Calculated properties

When BaLa2Se3 in P-3m1 ([11-20], [0001] shear strain component = +1.2%) is calculated with PET-MAD-S 1.6 (machine-learned potential) (remark: without LO-TO splitting), the highest zone-center phonon frequency is 173 cm-1.
We ran DFT-PBEsol on WV in Pm-3m (remark: without LO-TO splitting) and found that its highest zone-center phonon frequency is 286 cm-1.
When ZrMo2S8 in P-3m1 is calculated with rVV10 (remark: without LO-TO splitting), the highest zone-center phonon frequency is 512 cm-1.
We ran DFT-r2SCAN on Ag2Ga2SeSTe2 in P1 (remark: without LO-TO splitting) and found that its highest zone-center phonon frequency is 319 cm-1.
We ran DFT-r2SCAN on GaAl3As3Sb in P3m1 (+1.2% biaxial strain in the (0001) plane) (remark: without LO-TO splitting) and found that its highest zone-center phonon frequency is 371 cm-1.
We ran DFT-r2SCAN on CaGa2SiN4 in I-42m (at 12 GPa) (remark: without LO-TO splitting) and found that its highest zone-center phonon frequency is 911 cm-1.
We ran DFT-r2SCAN on Sc6O in P-31m (-4.5% uniaxial strain along [0001]) (remark: without LO-TO splitting) and found that its highest zone-center phonon frequency is 374 cm-1.
We ran DFT-r2SCAN on Fe3S4 in Fd-3m (pressure: 5 GPa) (remark: doubtful: the run may have ended in a false, metastable or unconverged electronic or spin state; without LO-TO splitting) and found that its highest zone-center phonon frequency is 403 cm-1.
When FeCo2PdN in P4/mmm is calculated with SevenNet-0 (machine-learned potential) (remark: without LO-TO splitting), the highest zone-center phonon frequency is 479 cm-1.
When HfNiSi2 in Pmn21 is calculated with DFT-PBEsol (remark: without LO-TO splitting), the highest zone-center phonon frequency is 413 cm-1.
We ran MACE-MPA-0 (machine-learned potential) on LiAgSO4 in I-4 (remark: without LO-TO splitting) and found that its highest zone-center phonon frequency is 1010 cm-1.
We ran Stillinger-Weber (force field) on Zn5SSe3Te in R3m (remark: without LO-TO splitting) and found that its highest zone-center phonon frequency is 425 cm-1.